[HSE06 hybrid DFT] monoclinic HfO2 in P21/c, Zr on Hf's site next to a vacancy of O, on the O site with 4 Hf neighbours at a mean 2.20 Å, net spin 1 μB at charge +1 and 0 μB at charge 0, in a metastable form at charge +1 (remark: the host also self-traps holes; such barriers missed their lab check, and real ones can be far lower): classical capture barrier from the configuration-coordinate curves (hole capture at charge 0) = 2.02 eV, Marcus capture barrier (hole capture at charge 0) = 1.84 eV
[HISS] gallium nitride (GaN), Ga on the N site (Ga_N), total magnetic moment 2 μB for q = +2 and 3 μB for q = +1 (remark: from an extrapolated curve; such barriers missed their lab check, and real ones can be far lower): classical capture barrier from the configuration-coordinate curves (hole capture at charge +1) = 0.26 eV
[HISS] diamond cubic Si in Fd-3m, Se on Si's site next to interstitial H, net spin 0 μB at charge +1 and 1 μB at charge 0 (remark: depends on the cell's size; from an extrapolated curve; such barriers missed their lab check, and real ones can be far lower): classical capture barrier from the configuration-coordinate curves (electron capture at charge +1) = 0.00 eV
[HSE06 hybrid DFT] α-quartz SiO2 in P3221, vacancy of O, net spin 1 μB at charge +1 and 0 μB at charge 0, in a metastable form at charge +1 (remark: one charge is never the lowest (negative U); such barriers missed their lab check, and real ones can be far lower): classical capture barrier from the configuration-coordinate curves (electron capture at charge +1) = 2.06 eV, Marcus capture barrier (electron capture at charge +1) = 2.36 eV, classical capture barrier from the configuration-coordinate curves (hole capture at charge 0) = 0.00 eV, Marcus capture barrier (hole capture at charge 0) = 0.03 eV
[HISS] beta-gallium oxide, vacancy-H pair (Va_O–H_i), 3-fold Ga-coordinated O site, mean distance 1.91 Å, total magnetic moment 1 μB for q = +2 and 0 μB for q = +1, metastable configuration for q = +1 (remark: one charge is never the lowest (negative U); the pair isn't bound at some charges; the host also self-traps holes; such barriers missed their lab check, and real ones can be far lower): classical capture barrier from the configuration-coordinate curves (hole capture at charge +1) = 0.43 eV, Marcus capture barrier (hole capture at charge +1) = 0.42 eV
[DD-r²SCAN] 4H-silicon carbide, Mg-vacancy pair (Mg_Si–Va_C), C_h–Si_k site pair, total magnetization 0 μ_B (q = 0) and 1 μ_B (q = -1) (remark: from an extrapolated curve; such barriers missed their lab check, and real ones can be far lower): classical capture barrier from the configuration-coordinate curves (electron capture at charge 0) = 0.33 eV